First-principles data

RPBE ΔSCF on r2SCAN+rVV10 geometries gives a surface W atom (bonded to 10 W, and to C and Co of the adsorbate; level with the adsorbate-free surface's top heavy atom) beside the adsorbed product of the step CCTBA → CO* + C11H10Co2O5* (CCTBA dissociates at its Co-C bond) on bare W(110) slab (adsorbed at a surface density of 0.88 × 10¹⁴ per cm²) (remark: its lab check passed, but had no case like this; the product may have lower forms) a W 4f7/2 core-level binding energy relative to EF (calibrated against one experimental peak) of 31.18 eV and a binding energy offset of the tungsten 4f7/2 photoemission peak from the substrate's own peak of -0.21 eV.